First-principles data

## BaTiO3 perovskite with 1 Zn on Ti sites and 1 oxygen vacancy per 8 f.u., most favorable arrangement found, cell and ions relaxed, space group Cm (No. 8), referred to pseudo-cubic axes a ≤ b ≤ c
DFT (LDA) results
remark: not checked against measurements; the cell is polar, so this may be a frozen ferroelectric's response; includes local shifts around the defects
ionic polarisation using formal charges: 7.7 μC/cm²

## clean GaAs(110) surface, reaction AsH3(g) → AsH2* + H* (dissociative adsorption; AsH2 goes to the Ga atom and H to the Sb atom) at two bonded surface atoms (bare Ga and bare Sb), 1.35 nm² surface cell
transition-state theory on rev-vdW-DF2//r2SCAN+rVV10 results
remark: r2SCAN+rVV10 missed its lab check on barriers
log10 of the reaction rate per free site in s⁻¹ from the gas at 1 Torr and 400 °C: -1.2
log10 of the reaction rate per free site in s⁻¹ from the gas at 1 Torr and 550 °C: -0.4
log10 of the reaction rate per free site in s⁻¹ from the gas at 1 Torr and 700 °C: 0.2
log k (base 10, s⁻¹) referenced to the adsorbed state, T = 400 °C: 5.9
log k (base 10, s⁻¹) referenced to the adsorbed state, T = 550 °C: 7.2
log k (base 10, s⁻¹) referenced to the adsorbed state, T = 700 °C: 8.1

## F-terminated wurtzite ZnO(10-10) with 11.9 F/nm², ligand transfer F* + CH3OH → OCH3* + HF, which hands OCH3 to a top Zn atom (originally bonded to 4 F and 1 O), 1.34 nm² surface cell
r2SCAN+rVV10 results
remark: the surface is metastable, as it has a lower form
zero-point correction to the activation barrier from the adsorbed state: -0.08 eV
zero-point energy correction to the transition-state energy, relative to the separated reactants: 0.00 eV
change in zero-point energy on adsorption, before reaction: 0.08 eV
zero-point energy correction to the reaction energy, from separated reactants to separated products: -0.06 eV

## α-AlF3(01-12) at its fivefold site, ligand transfer F* + Al(C2H5)3 → C2H5* + AlF(C2H5)2, which hands C2H5 to a top Al atom (originally bonded to 5 F), 1.92 nm² cell
rev-vdW-DF2//r2SCAN+rVV10 results
remark: r2SCAN+rVV10 missed its lab check on barriers; a higher saddle may lie on the way; a lower path may exist; a more strongly bound state lies off this path; the product has a lower form
maximum energy climb along the path through desorption, from any state to a later one: 2.85 eV

## wurtzite GaN (P63mc), Li on Ga's site next to S on N's site, net spin 2 μB at charge +1 and 1 μB at charge 0
DD-r2SCAN results
remark: such values missed their lab check
effective harmonic phonon energy of the q = +1 potential energy curve in the +1/0 configuration coordinate diagram: 34 meV
structural relaxation energy of the q = 0 state from the atomic positions of the q = +1 state: 0.75 eV
HR factor, q = 0, starting at the q = +1 geometry: 17
effective harmonic phonon energy of the q = 0 potential energy curve in the +1/0 configuration coordinate diagram: 40 meV
emission bandwidth at 0 K for electron capture by a center of charge +1: 0.45 eV

## dmbd release from adsorbed Ru(dmbd)(CO)3, Ru(dmbd)(CO)3* → Ru(CO)3* + dmbd*, on Ru(10-15) at a CO precoverage of 5.9 nm⁻², 1.69 nm² cell, dmbd: 2,3-dimethylbutadiene
r2SCAN+rVV10//rev-vdW-DF2 results
remark: the same calculation in rev-vdW-DF2 missed its lab check on clean surfaces' barriers; no saddle was found on the path
activation energy along the proposed path, from the adsorbed reactant: 1.26 eV

## hydroxylated α-cristobalite SiO2(101) (single silanols, 4.9 OH/nm²), band of the bend of OH bonded to Si (mixed with the Si-O stretch of OH bonded to Si; motion of the slab's own bonds; the higher in wavenumber of 2 such; one mode per cell) at the reacting site before the step O-MoOCl3* + NH3 → O-MoOCl2(NH2)* + HCl (earlier: MoOCl4 binds at O-H and loses Cl as HCl), cell area 1.6 nm²
r2SCAN+rVV10 results
remark: not checked against measurements
infrared intensity per cell for polarization perpendicular to the surface: 3.7 km/mol

## Re(0001) surface, no adsorbates or surface termination groups, reaction NH3 → NH2* + H* (dissociative adsorption), 1.05 nm² surface cell
RPBE//r2SCAN+rVV10 results
remark: not checked against measurements
adsorption energy before reaction, E(adsorbed) − E(separated): -0.61 eV
product energy referenced to the separated reactants: -0.69 eV
reaction energy at the most stable site found, from separated reactants to product: -0.83 eV

## amorphous Ga-Zn-O with Ga:Zn = 2:1, O atom (bonded to 2 Ga and 1 Zn; 3.59 Å from the defect) at an O vacancy (charge 0; the missing O was bonded to 2 Ga and 2 Zn; nearest metals Ga at 1.6 Å, Ga at 1.8 Å, Zn at 2.5 Å, Zn at 2.6 Å and Zn at 2.8 Å)
DFT-r2SCAN results
remark: such values missed their lab check; a learned potential made the glass
¹⁷O quadrupole coupling C_Q (eQV_zz/h): 4.18 MHz
electric-field-gradient (EFG) asymmetry η: 0.12

## tetragonal P42/nmc Hf0.5Zr0.5O2 co-doped with Sc on 3.12% of cation sites and F on 1.56% of anion sites, cell and ions relaxed to zero stress, single Zr16Hf15ScO63F SQS cell
DFT-r2SCAN results
remark: the same calculation in r2SCAN+rVV10 missed its lab check
ΔE vs. Pca2_1: 59.3 meV per formula unit

## Sc/P co-doped tetragonal HfO2 (P42/nmc) with 6.25% Sc and 6.25% P on the cation sites, cell and ions relaxed to zero stress, single Hf28Sc2P2O64 SQS cell
r2SCAN+rVV10 results
remark: the tetragonal cell is distorted, and is tetragonal only on average
V/N_cation: 32.99 Å3

## polar orthorhombic (Pca21) Hf0.5Zr0.5O2 with Lu on 6.25% of the cation sites and compensating vacancies on 1.56% of the O sites, (111) film at 0% biaxial strain, one quasi-random Hf15Zr15Lu2O63 cell, uniform polarization reversal through the tetragonal structure
DFT (LDA) results
remark: not checked against measurements
energy offset of the reversed-polarization state from the starting state, without dopant migration: 9.6 meV per formula unit
spontaneous polarization P_s (half the switched charge along c): 51.9 μC/cm²

## Pt (Fm-3m), Ge on Pt's site at the intrinsic stacking fault on (111)
RPBE on r2SCAN geometries results
remark: not checked against measurements
segregation energy at the site closest to the fault plane (negative = bound): -0.068 eV

## β-Si3N4(0001) with NH2 and NH coverages of 6.0 and 6.0 nm⁻², band of the torsion of NH2 bonded to N (mixed with the skeletal bend at Mo bonded to four F and two N; one mode per cell) at the reacting site after the step N-MoF5* + N2H4 → N-MoF4(NHNH2)* + HF (earlier: MoF6 binds at N-H and loses F as HF; one surface proton had also moved), cell area 1.5 nm²
r2SCAN+rVV10 results
remark: not checked against measurements; the product may have lower forms; less sure, as it couples to atoms that were held
infrared intensity per cell for polarization perpendicular to the surface: 0.9 km/mol

## monoclinic hafnium dioxide (P2_1/c), Mn interstitial
DFT-HSE06 results
remark: a lower state may be missing; less sure for a partly filled d or f shell; a charge may not be stable; the carriers may be the host's own; the host's gap may be too narrow; this method missed its lab check
(+3/+4) thermodynamic transition level above the valence band edge: 0.14 eV

## a free-standing (101) film of 6 cation layers cut from tetragonal (P42/nmc) ZrO2, indexed on a 3.6 × 3.6 × 5.2 Å cell, bare, doped with 1 N for O and 1 F for O per 45 Å² cell, dopants in the middle layers
r2SCAN+rVV10 results
remark: not checked against measurements
N solution energy with HF and NH3 as sources and H2O as sink: 1.878 eV per N
abs. change in face-to-face E_vac offset (doped vs. undoped): 0.19 eV

## zinc-blende GaAs (F-43m), Te on As's site next to a vacancy of Ga, charge -1, spin 1/2, about Cs symmetry, nucleus: Ga with 4 As at 2.44 to 2.49 Å, 5.95 Å from the atom with the most spin, mean of 2 alike
r2SCAN on HSE06 geometries results
remark: sensitive to the k-mesh; the isotropic part lacks core polarization; in a test radical the isotropic part was over 25% off the all-electron value
isotropic hyperfine parameter a(⁶⁹Ga): 29.4 MHz
anisotropic part (A∥ − a_iso)/2 of the ⁶⁹Ga hyperfine interaction: 6.24 MHz

## cleavage of the Si–O bond by HF in water for the Si(GeH3)3-OH cluster model of SiGe, associative attack at 1 molar etchant, with 3 more water molecules included explicitly
ωB97M-V/SMD//B3LYP-D4 results
remark: this method missed its lab check
Δ‡G at 25 °C (greatest increase from the reactants or any preceding local minimum): 62.0 kJ/mol
log10 of the Eyring rate constant per bond (s⁻¹) at 25 °C and 1 M etchant: 1.9
Eyring log(k_2/M⁻¹ s⁻¹) per bond at 25 °C and infinite dilution: 1.9

## CaF2(111) slab, reaction Ca* + 2 F* + 2 H(Me2amd)(g) → Ca vacancy + Ca(Me2amd)2(g) + 2 HF(g) (Me2amd = N,N'-dimethylacetamidinate) at a top Ca atom (originally bonded to 7 F), 1.52 nm² surface cell
ωB97M-V//r2SCAN+rVV10 results
remark: r2SCAN+rVV10 missed its lab check on which materials etch
energy of the overall reaction per atom removed: 7.26 eV

## Σ = 33 (554) symmetric tilt boundary about the [1-10] axis in fcc Cu
DFT-r2SCAN results
remark: not checked against measurements
single-crystal cleavage work parallel to the boundary planes: 3.35 J m-2

## bare 4H-SiC(11-20), surface Si atom (bonded to 3 C, and to O of the adsorbate; 0.1 Å below the adsorbate-free surface's top heavy atom) beside intact adsorbed EtOH, coverage 0.93 × 10¹⁴ cm⁻²
r2SCAN+rVV10 results
remark: at best metastable, as a reacted form is lower
shortest Si-C bond distance: 1.79 Å
longest Si-C bond distance: 1.88 Å
interatomic distance of the Si-O bond (substrate to adsorbate): 1.82 Å

## amorphous InGaZnO4 cooled from the melt at 3 K/ps, In atom (bonded to 5 O; 3.95 Å from the defect) at an O vacancy (charge +2; the missing O was bonded to 2 In, 1 Ga and 1 Zn; nearest metals Zn at 2.3 Å, Ga at 2.3 Å, In at 2.4 Å, In at 2.4 Å and Zn at 3.7 Å)
DFT-r2SCAN results
remark: not checked against measurements; a learned potential made the glass; without the cell's charged background, about 0.2 eV higher per unit of positive charge; with the core hole its sign may differ
In 1s binding energy shift in the initial-state approximation, relative to the In mean in the pristine film: 0.55 eV
In 1s binding energy shift without final-state effects, relative to the same atom in the absence of the defect: 0.15 eV

## Σ3 (111)[1-10] symmetric tilt grain boundary in L12 Al3Sc, loading along the GB normal at 0 K, no Poisson relaxation, 40-site bicrystal cell, narrowest dimension 5.8 Å, GB separation 12 Å, cutoff 450 eV, strain from clean bicrystal length L_0, σ > 0 in tension
DFT-PBEsol results
tensile stress at 0% strain: 0.0 GPa
tensile stress at 3% strain: 5.0 GPa
tensile stress at 6% strain: 8.7 GPa
tensile stress at 9% strain: 11.4 GPa
tensile stress at 12% strain: 13.1 GPa
tensile stress at 15% strain: 14.0 GPa

## H-decorated V_Si near the SiO2/polar-face 4H-SiC interface, 0.7 Å into the 4H-SiC from its (0001) silicon-face interface with SiO2 (interface 1)
DFT-r2SCAN results
remark: one site in one model; includes a wider rearrangement of the stack; a broken-symmetry spin state; the same calculation in HSE06 missed its lab check
0/-1 CTL referenced to the 4H-SiC VBM: 1.00 eV